Computed values

crystal & system & method & remark & reaction energy (from the separated reactants to the adsorbed products) [eV] & reaction energy (from the separated reactants to the separated products) [eV] & desorption energy of the gaseous product [eV] \\
\hline
(2×1)-reconstructed Si(100) with each dimer capped by one NH2 and one H (NH2 groups all on the same side of the row) & reaction N-H* + HfCp(NMe2)3 → N-Hf(C5H5)(NMe2)2* + HNMe2 (HfCp(NMe2)3 = (cyclopentadienyl)tris(dimethylamido)hafnium), 1.18 nm² periodic slab model & r2SCAN+rVV10 & not checked against measurements & -0.83 & -0.65 & 0.18 \\